compound & space group & case & experiment & method & remark & result \\
\hline
Si2Sb2Te3S3 & P1 & - & - & HSEsol & doubtful: it includes the strain energy of another functional's geometry & enthalpy of mixing ΔH_mix from the R-3 end members SiSbTe3 and SiSbS3 15.59 meV/atom \\
La5Sn2O12 & C2/m & As substituting for Sn, 1 in 4 & - & DFT (PBEsol) & - & mean density of states in a window of roughly ±0.4 eV centred on EF 0.712 states/eV per atom \\
Pt9AlSn2 & P4/mmm & neutral Al-on-Sn antisite, 24-atom cell & - & r2SCAN+rVV10+SOC & - & mean density of states in a window of roughly ±0.4 eV centred on EF 0.432 states/eV per atom \\
CaMg5Ga2 & Immm & Cd substitutional on Ga (CdGa), 1 in 6 & - & DFT (PBEsol) & - & substitution energy E_sub 0.25 eV \\
La2AgSi2 & C2/m & - & - & PET-OMAD-S (machine-learned potential) & - & VRH shear modulus G 41.24 GPa; isotropic Young's modulus in the Voigt–Reuss–Hill (VRH) scheme 102.7 GPa; Poisson's ratio from the Hill-averaged bulk and shear moduli 0.245; polycrystalline longitudinal elastic wave velocity vl 4.382 km/s; polycrystalline transverse sound velocity 2.546 km/s; Debye temperature from elastic constants 295.4 K \\
RuAl6Si2 & P-62m & - & - & PET-OMAD-S (machine-learned potential) & - & atomic volume 15.7 Å³ per atom \\
YSc2Ni3 & P4/mmm & (110)-oriented surface, 9.0 Å film & - & optPBE-vdW & doubtful: it includes the strain energy of another functional's geometry & γ_surf 1.27 J m⁻² \\
SrNiIn4 & Cmcm & (110)-oriented surface, 12.9 Å film & - & HSE06 hybrid DFT & - & mean density of states in a window of roughly ±0.2 eV centred on EF 0.342 states/eV per atom \\
Si5C7 & Pmm2 & - & - & r2SCAN meta-GGA & - & mean density of states in a window of roughly ±0.4 eV centred on EF 0.109 states/eV per atom \\
BaPt2Zn4 & - & (100) thin film, about 8 Å thick (on the ordered crystal's own axes), with Mg for the outermost Zn & - & HSE06 hybrid DFT & - & work function 3.44 eV \\
Al & R-3m & (10-11)-oriented surface, 12.2 Å film & Al (Fm-3m): work function 4.26 eV & DFT-LDA & - & work function 4.20 eV \\
Sc2RuBi & P4/mmm & - & - & r2SCAN meta-GGA & doubtful & mean density of states in a window of roughly ±0.2 eV centred on EF 0.254 states/eV per atom; Fermi velocity averaged over the Fermi surface 7.405 10⁵ m/s \\